compound	space group	method	average volume per atom [A^3/atom]
BeSiP2	P-4m2	r2SCAN	17